Computed values

Q: What does r2SCAN give for bromine replacing iodine (4-fold site) in BaI₂ in P31m (1 in 18)?
A: The unit-cell edge length a is 9.188 Å, the c lattice constant is 5.214 Å, the ⟨d⟩ from the doped site to its 4 NNs is 3.350 Å and the per-atom volume change ΔV/V_0 is -1.180 %.

Task: estimate the HLE17 result for AsBaBiCu in P4/nmm.
Answer: electronic density of states near the Fermi level (within about 0.4 eV) 0.555 states/eV per atom